Simulation summary

formula & space group & system & method & result \\
\hline
TiVCoAl & - & (110) film, about 8 Å thick, with Zn for the outermost Al & DFT-PBEsol & avg. NN distance rNN 2.387 Å; thickness excluding van der Waals radii 7.818 Å; dNN between a substituted site and the rest of the film 2.527 Å \\
(100)-oriented tetragonal MnFeAl surface & P4/nmm, No. 129 & 4.2 Å thin film & DFT-PBEsol & avg. NN distance rNN 2.413 Å; slab thickness between the outermost nuclei 2.959 Å; separation of the closest pair of atoms 2.343 Å \\
(100)-oriented monoclinic Pd8AuIn2 surface & C2/m, No. 12 & 13.4 Å thin film & DFT-r2SCAN & avg. NN distance rNN 2.719 Å; slab thickness between the outermost nuclei 12.47 Å; separation of the closest pair of atoms 2.676 Å \\
YbZnPb & P63mc & (10-10) surface, 4.1 Å film & DFT-r2SCAN & avg. NN distance rNN 2.797 Å; slab thickness between the outermost nuclei 2.774 Å; separation of the closest pair of atoms 2.640 Å \\